Task: estimate the r2SCAN+rVV10 result for an O atom (in C5H5FeO3; bonded to 2 O) of the adsorbed product of the step O-Fe(C5H5)* + O3 → O-Fe(C5H5O3)* (earlier: FeCp2 binds at O-H and loses Cp as CpH) on α-cristobalite SiO2(101) surface with 4.9 single silanol groups per nm² (adsorbed at a surface density of 0.61 × 10¹⁴ per cm²) (remark: the product may have lower forms).
Answer: minimum bond distance r_min(O–O) 1.44 Å, longest O–O bond length 1.45 Å and height relative to the topmost heavy atom of the surface before adsorption 3.1 Å

Task: estimate the BEEF-vdW on rev-vdW-DF2 geometries result for an ordered monolayer of the sulfonic acid C4H10O3S (R-SO3H → RSO3* + H*, R = butyl, H* on a surface anion) on bare rutile SnO2(110) (surface density 2.33 molecules per nm², 1 in each cell) (remark: this kind of calculation missed its lab check; sensitive to the slab's thickness; such changes were mostly too negative).
Answer: coating-induced vacuum level shift without band bending -1.91 eV

Task: estimate the HISS result for oxygen vacancy near the Al2SiO5/GaN(0001) interface (interface 1: Ga-polar GaN (0001) vs. amorphous Al2SiO5, site 5.0 Å inside the Al2SiO5, bonded to 2 Al + 1 Si) (remark: one site in one model; shallow levels aren't counted; a lower structure may be missing).
Answer: thermodynamically stable charge state for E_F at the GaN valence band maximum 2 e and favored charge state under n-type-limit conditions, E_F = E_C of GaN 0.00 e

Q: What does r2SCAN+rVV10 give for one triplet O2 molecule in amorphous As2Se3 (at one cell's bottleneck, centred 1.57 Å from the nearest atom of the undisturbed glass, closest contact O to As 2.91 Å, at the transition state) (remark: a learned potential made the glass; the search can miss sites where the gas takes an electron or reacts; one of the path's saddles is unconfirmed, so the barrier may be too low)?
A: The sum of the net Bader charges of the molecule's atoms is -0.15 e, the ratio of the molecule's spin magnetic moment to its gas-phase value is 0.94, the intramolecular bond length is 1.233 Å, the displacement of the most displaced atom of the amorphous host is 1.53 Å and the glass strain energy is 0.48 eV.

Q: What does r2SCAN give for CoSi (space group P213) (B20 structure, in tension along [100], other stresses relaxed)?
A: The smallest Christoffel matrix eigenvalue ρv² over all directions at 20% tensile strain is 19.9 GPa.

Task: estimate the rev-vdW-DF2 result for SiH3SiH2 adsorbed on Si-terminated NiSi2(111) precovered with 1.7 PF3 per nm² (1.15 nm² cell) (remark: an adsorbed state may be short-lived).
Answer: shortest Si_ads–Si_surf distance 2.35 Å, d_Si–H of the adsorbed species 1.50 Å and adsorbate Si–Si bond length 2.35 Å

Task: estimate the r2SCAN+rVV10 result for polar orthorhombic (Pca21) Hf0.5Zr0.5O2 with Sn on 6.25% of the cation sites ((111) film at 0% biaxial strain, one quasi-random Hf15Zr15Sn2O64 cell).
Answer: average bond distance of Sn to its bonded neighbors 2.114 Å

Task: estimate the r2SCAN with semicore states result for a Zn atom (bonded to 4 O at 1.92 to 2.08 Å) in amorphous In-Ga-Zn oxide (In:Ga:Zn = 1:3:6) (defect-free, quenched sample 6) (remark: such values missed their lab check; a learned potential made the glass).
Answer: zinc-67 quadrupolar coupling C_Q -25.1 MHz

Task: estimate the r2SCAN result for a free-standing 1.14 nm thick (001) film of TaP (space group I41md) (8 atomic layers, unlike faces with the top one Ta-terminated, with 9 F atoms/nm² adsorbed in an ordered layer on the top face) (remark: this method missed its lab check on elements' work functions).
Answer: mean work function φ (upper and lower surfaces) 5.57 eV

Q: What does r2SCAN+rVV10 give for a short-circuited V(111)/ZrO2(111)/V(111) capacitor with the film in the ferroelectric Pca2_1 phase (body-centred cubic V strained onto a film of 6 cation planes, atomically abrupt contacts, single-domain state, zero of polarisation at cubic fluorite) (remark: not checked against measurements; an electrode reconstructed)?
A: The out-of-plane polarization P_z of the film's central structure, evaluated at zero field with cubic fluorite as the reference is 33.4 μC/cm2, the displacement field D in the middle of the film is 33.9 μC/cm2 and the out-of-plane strain at the film centre with respect to bulk constrained to the same in-plane lattice is 0.2 %.

Q: What does LAK on r2SCAN geometries give for a Ga atom (bonded to 4 O; 3.61 Å from the defect) at an O vacancy with one H 2.8 Å away (charge -1; as H on metal; the missing O was bonded to 2 Ga and 2 Zn; the metals nearest to the vacant site are Ga at 1.5 Å, Ga at 1.6 Å, Zn at 2.5 Å, Zn at 2.8 Å and Ga at 3.6 Å) in low-density amorphous structure of InGaZnO4 at 5.24 grams per cubic centimetre (remark: such values missed their lab check; a learned potential made the glass; metals trap two of the electrons, and in HSE06 such forms are almost never as stable as charge +1)?
A: The ⁷¹Ga quadrupolar coupling constant C_Q is -14.3 MHz.

Q: What does HSE06-D3(BJ)//r2SCAN+rVV10 give for the etch step (*Ge)(*Si)Ge(OH)2 + H2O(g) + H2O(g) → (*Si)Ge(OH)3 + *GeH + H2O(g) (H2O breaking the Ge-Ge back bond, with a second H2O as the proton's relay; once the site has reacted with 1 H2O) on Si0.5Ge0.5(100)-(2×1):H (one H per dimer atom) (at the Ge whose 2.44 Å bond ruptures, initially bound to O at 1.79 and 1.80 Å, Si at 2.40 Å and Ge at 2.44 Å, lateral cell area 1.22 nm²) (remark: r2SCAN+rVV10 missed its lab check on barriers; one random arrangement of the alloy)?
A: The ΔE‡ relative to the adsorbed reactants is 2.36 eV, the ΔE_TS vs. isolated reactants is 1.34 eV and the backward activation energy E_a,b (adsorbed products as reference) is 1.40 eV.

Task: estimate the r2SCAN+rVV10 on rescaled PBEsol geometries result for the densely packed step exposing a triangular microfacet (step B) on the (111) facet of CoSi2 (fluorite structure, unreconstructed, single-layer step) (remark: this method missed its lab check).
Answer: formation energy per unit step length extrapolated to the non-interacting step limit from terrace widths between 4.3 and 14.1 Å 174.2 meV/Å

Task: estimate the PBE0-D3(BJ)/SMD//B3LYP-D4 result for the aqueous cleavage of the Si-C bond of Si(OH)3-CH2SiH3 (a cluster model of SiC or SiCO) by HF (6 further explicit waters, etchant at 1 mol/L, an alternative to the lowest path found, associative path) (remark: this method missed its lab check).
Answer: Δ‡G at 25 °C (greatest increase from the reactants or any preceding local minimum) 169.6 kJ/mol

Task: estimate the r2SCAN result for an O atom (bonded to 4 Zn; 3.24 Å from the defect) at an O vacancy with one H 2.2 Å away (charge -1; as H on metal; the missing O was bonded to 1 In and 3 Zn; the metals nearest to the vacant site are Zn at 1.6 Å, In at 1.9 Å, Zn at 2.1 Å, Zn at 2.2 Å and Zn at 3.2 Å) in a-InZnO (In:Zn = 1:3) (remark: such values missed their lab check; a learned potential made the glass; the structure isn't a minimum in HSE06; it may ionize in a larger cell; metals trap two of the electrons, and in HSE06 such forms are almost never as stable as charge +1).
Answer: nuclear quadrupole coupling constant C_Q of ¹⁷O -1.82 MHz and η_Q 0.74

Q: What does r2SCAN+rVV10 give for CH4 adsorbed on bare tetragonal SrTiO3(001), SrO-ended (coverage 0.83 per nm², intact) (remark: the real surface's reconstruction is left out)?
A: The net Bader charge of the adsorbate is -0.02 e and the vacuum-level change caused by the adsorbate is -0.03 eV.

Q: What does HSE06 give for a hydrogen interstitial in Ga3AlP4 (space group P-43m, no. 215) (chemically ordered alloy) (remark: a lower state may be missing)?
A: The maximum stable charge state, q_max is 1 e and the lowest stable charge state is -1 e.

Task: estimate the PBEsol on HSE06 geometries result for an O vacancy (charge 0; 0.8 Å into the monoclinic HfO2 from the interface; nearest its centre are Hf at 1.7 Å, Hf at 1.8 Å and O at 2.5 Å) in a stack of interface model of monoclinic HfO2(001) on a-SiO2 (remark: atoms' shifts narrowly missed their lab check; one small model of the interface).
Answer: defect-induced initial-state Hf 4f core-level shift for one atom 1.7 Å from the defect center 0.00 eV, defect-induced initial-state Hf 4f core-level shift for one atom 1.8 Å from the defect center 0.32 eV, defect-induced initial-state O 1s core-level shift for one atom 2.5 Å from the defect center 0.32 eV, defect-induced initial-state O 1s core-level shift for one atom 2.8 Å from the defect center 0.20 eV, change in O 1s binding energy on introducing the defect (initial-state model, 2-atom average for the lower-valued of 2 kinds of site 2.9 Å from the defect centre) 0.07 eV and change in O 1s binding energy on introducing the defect (initial-state model, single atom, higher in value of 2 kinds of site 2.9 Å from the defect centre) 0.18 eV

Task: estimate the r2SCAN+rVV10 result for the ligand transfer F* + SiCl4 → Cl* + SiFCl3, which hands Cl to a top Hf atom (originally bonded to 6 F; already with 1 Cl in place of as many F) on HfF4(100) (1.52 nm² cell).
Answer: bond length of the newly formed Cl–Hf bond in the product state 2.62 Å

Q: What does r2SCAN+rVV10 give for N-covered Nb(110) at a coverage of 6.5 N atoms/nm², starting from the clean surface (surface area of 0.92 nm² per cell) (remark: a rebuilt layer, which a real surface needn't reach; this method missed its lab check on level shifts)?
A: The work function Φ is 4.20 eV and the Φ(modified) − Φ(unmodified) is -0.49 eV.

Q: What does PBEsol give for an Ir adatom on Pd(111) (remark: the same calculation in r2SCAN+rVV10 missed its lab check on metal adatoms)?
A: The ΔE_ads from the free atom (negative = exothermic) is -5.146 eV.

Q: What does r2SCAN give for interstitial Ir in amorphous GeO2 (total cell charge +3, mean over cells of the lowest-energy site) (remark: a learned potential made the glass)?
A: The Bader effective charge of Ir, positive for electron loss is 1.43 e and the net magnetic moment (spin) is 1 μ_B.

Q: What does DD-PBE0 on HSE06 geometries give for a gold atom occupying an aluminum lattice site in 2H-AlN (charge 0, spin 1, about C1 symmetry, nucleus: Al with 4 N at 1.87 to 1.90 Å, 3.14 Å from the atom with the most spin)?
A: The ²⁷Al nuclear quadrupole coupling constant (NQCC) is 3.10 MHz and the net spin within the atom's Voronoi cell is 0.001 electrons.

Q: What does G0W0@ωB97X-D3(BJ)//ωB97X-D3(BJ) give for gaseous Ti(vinyl)(OMe)3 (name: trimethoxo(vinyl)titanium) (remark: not checked against measurements)?
A: The binding energy of occupied level 7, counted from the highest, with levels of like energy grouped is 14.9 eV, the binding energy of occupied level 8, counted from the highest, with levels of like energy grouped is 15.2 eV, the binding energy of occupied level 9, counted from the highest, with levels of like energy grouped is 15.4 eV, the binding energy of occupied level 10, counted from the highest, with levels of like energy grouped is 15.4 eV, the binding energy of occupied level 11, counted from the highest, with levels of like energy grouped is 15.6 eV and the binding energy of occupied level 12, counted from the highest, with levels of like energy grouped is 18.0 eV.